{"formula": "Y3AsS2", "sg": "Immm", "case": "(100) surface, 5.9 Å film", "xc": "r2SCAN+rVV10", "electronic density of states near the Fermi level (within about 0.2 eV) [states/eV per atom]": 0.350}
{"formula": "Zr₂Ag₄Zn₃", "sg": "Fmmm", "xc": "TASK", "electronic density of states near the Fermi level (within about 0.2 eV) [states/eV per atom]": 0.374}
{"formula": "Mg₃Sc₃Pd₂Au", "sg": "P6̄2m", "case": "(101̄0) facet, 6.2 Å slab", "xc": "HSE12", "electronic density of states near the Fermi level (within about 0.2 eV) [states/eV per atom]": 0.599}
{"formula": "CeAl₂Ge₂", "sg": "P3̄m1", "xc": "HSE12s", "electronic density of states near the Fermi level (within about 0.2 eV) [states/eV per atom]": 0.779, "spin polarization near the Fermi level [%]": 69.50, "maximum atom-resolved spin moment [μB]": 1.009}